Calculated properties

Calculations on Mo migration by the vacancy mechanism in NbSi2 (space group P6222) (on Nb's site, paired with a vacancy of Nb) with optB86b-vdW on r2SCAN geometries (remark: the same calculation in r2SCAN missed its lab check; an upper bound) yield an activation energy of diffusion at a fixed vacancy concentration of 4.80 eV.